DFT results

Task: estimate the BEEF-vdW on rescaled rev-vdW-DF2 geometries result for substitutional H at the W site 5.1 Å below the Si-terminated (112) surface of tetragonal WSi2 (H at the vacancy edge, cost of creating the vacancy included) (remark: the same calculation in rev-vdW-DF2 missed its lab check on pure metals).
Answer: defect formation energy of substitutional H at W site, referenced to gaseous ½ H2 and elemental solid W 3.63 eV

Q: What does RPBE//r²SCAN+rVV10 give for the reaction O-H* + VCl4 → O-VCl3* + HCl (first ligand exchange) on α-cristobalite SiO2(101) with single silanols (one OH per surface Si) at 4.9 per nm² (surface supercell of 1.63 nm²) (remark: not checked against measurements)?
A: The adsorption energy prior to reaction, negative for binding is 0.24 eV, the energy of the separated products relative to the separated reactants is 0.32 eV, the ΔE_rxn from the separated reactants to the separated products, at the most favourable site found is 0.50 eV, the reaction energy to the adsorbed product state, referenced to the separated reactants, before desorption is 0.57 eV and the energy cost of desorbing the gaseous product from the surface is -0.24 eV.

Q: What does r2SCAN meta-GGA give for an O atom (bonded to 2 In and 1 Ga; to 2 In and 2 Ga without the defect; 3.07 Å from the defect) at interstitial H (charge -1; as a hydroxyl; nearest metals Ga at 2.4 Å, In at 2.5 Å, In at 2.7 Å, In at 2.7 Å and In at 2.8 Å) in a-In-Ga-O (cation ratio In:Ga = 2:1) (remark: not checked against measurements; a learned potential made the glass; metals trap two of the electrons, and in HSE06 such forms are almost never as stable as charge +1; without the cell's charged background, about 0.2 eV higher per unit of positive charge; with the core hole its sign may differ)?
A: The ΔE_B(O 1s, initial state) with respect to the pristine-film O average is 0.02 eV and the initial-state oxygen 1s core-electron binding energy minus that of the same atom without the defect is -0.30 eV.

Task: estimate the harmonic transition-state theory on r²SCAN+rVV10//rev-vdW-DF2 result for the reaction Ni(cyclo[C(CHCH3)CHCHCHCH])(EtCp)* → Ni(EtCp)* + cyclo[C(CHCH3)CHCHCHCH]* on Ni-terminated δ-Ni2Si(100) (axes b < a < c) (remark: the same calculation in rev-vdW-DF2 missed its lab check on barriers; an adsorbate's ring lies on the surface, and has nearly left its metal; the saddle has no imaginary mode on a rigid slab; the barrier may be too low, as DFT didn't follow the whole path).
Answer: log10 of the rate constant of the forward reaction in s⁻¹ at 200 °C 7.2, log10 of the rate constant of the forward reaction in s⁻¹ at 300 °C 8.2 and log10 of the rate constant of the forward reaction in s⁻¹ at 400 °C 8.8

Task: estimate the RPBE//rev-vdW-DF2 result for PH* + * → H* + P* on Rh(100), with * a surface site (remark: not checked against measurements).
Answer: ΔE of reaction with adsorbates at infinite separation -0.34 eV

Task: estimate the HSE06 hybrid DFT result for an O atom (bonded to 3 Zn at 1.88 to 2.00 Å and 1 Sn at 2.24 Å; bonded to the added Sn; 6.1 Å into the amorphous InGaZn4O7 from the other interface) at Sn on Zn's site with added H (charge +1; 6.2 Å into the amorphous InGaZn4O7 from the interface) in a stack of Al2O3 on InGaZn4O7 (both amorphous) (remark: one small model of the interface; includes a wider rearrangement of the stack).
Answer: ground-state intrinsic atomic orbital (IAO) charge on the oxygen atom -1.25 e

Q: What does HSE06 hybrid DFT give for Zn on Ga's site in α-Ga2O3 (R-3c) (charge +1, 2 unpaired electrons)?
A: The Zn–O distance to the 2 nearest O neighbors is 1.96 Å, the Zn–O stretching force constant for the 2 nearest O neighbors is 5.8 eV/Å², the Zn–O distance (3rd nearest O atom) is 1.96 Å, the Zn–O bond-stretching force constant k (3rd closest O atom) is 7.3 eV/Å², the distance between Zn and its 4th closest O neighbour is 2.06 Å and the bond-stretching force constant k between Zn and its 4th closest O atom is 2.9 eV/Å².

Q: What does r2SCAN meta-GGA give for a Ga atom (with a share of the trapped electrons; neighbours O at 1.87, 1.91 and 1.95 Å; nearest metal In at 2.63 Å; 1.64 Å from the defect) at an O vacancy with one H 4.0 Å away (charge -1; as H on metal; the missing O was bonded to 2 In and 2 Zn; the metals nearest to the vacant site are Ga at 1.6 Å, In at 1.6 Å, Zn at 2.1 Å, Ga at 3.2 Å and Zn at 3.4 Å) in amorphous In-Ga-Zn oxide (In:Ga:Zn = 3:1:1) (remark: not checked against measurements; a learned potential made the glass; it may ionize in a larger cell; metals trap two of the electrons, and in HSE06 such forms are almost never as stable as charge +1; without the cell's charged background, about 0.2 eV higher per unit of positive charge; with the core hole its sign may differ)?
A: The ΔE_B(Ga 1s, initial state) with respect to the pristine-film Ga average is 0.17 eV and the initial-state gallium 1s core-electron binding energy minus that of the same atom without the defect is 0.05 eV.

Q: What does r²SCAN on r²SCAN+rVV10 geometries give for a surface Pt atom (bonded to 9 Pt, and to F of the adsorbate; 0.1 Å above the adsorbate-free surface's top heavy atom; one of 2 alike) beside reacted F2 (split into 2 × F (on Pt)) on bare (111)-oriented platinum surface (at a coverage of 0.94/nm²) (remark: other products may be lower)?
A: The ground-state Bader charge of Pt is 0.32 e and the net Bader charge of the core-ionized platinum atom, core-hole charge included is 0.30 e.

Task: estimate the HSE06 hybrid DFT result for the point defect Ir_Sn in cassiterite (SnO2) (total spin moment of 2 μB in the +1 charge state and 1 μB in the 0 charge state) (remark: such values missed their lab check).
Answer: E_rel (q = +1, from the q = 0 geometry) 0.68 eV, Huang–Rhys factor in charge state +1, starting from the geometry of charge state 0 12, effective phonon energy at charge +1, +1/0 configuration coordinate 50 meV, E_rel (q = 0, from the q = +1 geometry) 0.68 eV, Huang–Rhys factor in charge state 0, starting from the geometry of charge state +1 12 and effective phonon energy at charge 0, +1/0 configuration coordinate 50 meV

Q: What does r²SCAN with a full core hole give for an O atom (of a hydroxyl; neighbours Ga at 1.91 Å (which has 4 O), Ga at 1.94 Å (5 O); H at 0.997 Å; 1.0 Å from the defect) at interstitial H (charge +1; as a hydroxyl; nearest metals Ga at 2.4 Å, Ga at 2.5 Å, Ga at 2.5 Å, Zn at 2.6 Å and In at 3.1 Å) in amorphous indium gallium zinc oxide with an atomic ratio of In:Ga:Zn = 1:3:2 (broadened by 1 eV, energy scale aligned to the experimental peak of ZnO) (remark: not checked against measurements; a learned potential made the glass)?
A: The cross section at the 1st of 2 maxima in the O K-edge NEXAFS spectrum is 0.96 Mb and the O K-edge XAS peak cross-section (peak 2 of 2) is 1.57 Mb.

Task: estimate the r2SCAN meta-GGA result for the point defect Ca_Ti in anatase TiO2 (remark: this charge state isn't settled).
Answer: Q_Bader(Ca), q = +2 1.57 e